| Formula | Symmetry | Method | Result |
|---|---|---|---|
| Zr7In3N2 | Cmmm | r2SCAN meta-GGA | lowest plasmon 15.08 eV; width of hyperbolic range 0.00 eV |
| Ni3B | Cmcm | r2SCAN meta-GGA | lowest plasmon 19.76 eV |
| tetragonal LaSSb | P4/nmm, tetragonal | r²SCAN+rVV10 | lowest plasmon 11.73 eV; daylight through a 10 nm film 49 %; width of hyperbolic range 0.73 eV |
| monoclinic Au5Pt | C2/m, monoclinic | r2SCAN meta-GGA | lowest plasmon 23.61 eV; width of hyperbolic range 0.00 eV |
| cubic Pt7Sn | Fm-3m, cubic | r2SCAN meta-GGA | lowest plasmon 23.74 eV |
| tetragonal AsBaSc | P4/nmm, tetragonal | r²SCAN+rVV10 | lowest plasmon 8.57 eV |
| rhombohedral Rh3S8 | R-3, rhombohedral | r2SCAN meta-GGA | lowest plasmon 21.91 eV; width of hyperbolic range 0.01 eV |
| cubic Cr2Hf | Fd-3m, cubic | r2SCAN meta-GGA | lowest plasmon 9.01 eV |
| orthorhombic Pd3Pt3Sn2 | Pmmm, orthorhombic | r2SCAN meta-GGA | lowest plasmon 21.70 eV |
| tetragonal LuNi4P2 | P42/mnm, tetragonal | r2SCAN meta-GGA | lowest plasmon 19.30 eV |
| orthorhombic Ag3Sn | Imm2, orthorhombic | r2SCAN meta-GGA | lowest plasmon 9.83 eV |
| tetragonal Ni4P2Tb | P42/mnm, tetragonal | r2SCAN meta-GGA | lowest plasmon 18.52 eV |
| trigonal Co2Ni7 | P-31m, trigonal | r2SCAN meta-GGA | lowest plasmon 11.47 eV |
| tetragonal AcOPRe | P4/nmm, tetragonal | r2SCAN meta-GGA | lowest plasmon 12.20 eV |
| Cu15Si4 | I-43d | r2SCAN meta-GGA | lowest plasmon 17.16 eV |
| hexagonal AgHf5Sn3 | P63/mcm, hexagonal | r2SCAN meta-GGA | lowest plasmon 15.81 eV; width of hyperbolic range 0.00 eV |
| orthorhombic MgNi2P | Pnma, orthorhombic | r2SCAN meta-GGA | lowest plasmon 18.89 eV; width of hyperbolic range 0.00 eV |
| GdPd2Si2 | I4/mmm | r2SCAN meta-GGA | lowest plasmon 15.16 eV |
| tetragonal IrTi2 | I4/mmm, tetragonal | r2SCAN meta-GGA | lowest plasmon 11.00 eV; width of hyperbolic range 0.00 eV |
| beta-Mn-type Al2CMo3 | - | r2SCAN meta-GGA | lowest plasmon 20.62 eV |
| hexagonal Al2Au2Sn | P63/mmc, hexagonal | r2SCAN meta-GGA | lowest plasmon 13.67 eV; width of hyperbolic range 0.00 eV |
| Ti2Ni-type Mg2Pd | - | r2SCAN meta-GGA | lowest plasmon 8.65 eV |
| orthorhombic CaGe2Pt | Cmcm, orthorhombic | r2SCAN meta-GGA | lowest plasmon 14.71 eV |
| ScTi4S8 | R-3m | r2SCAN meta-GGA | lowest plasmon 7.52 eV; width of hyperbolic range 0.24 eV |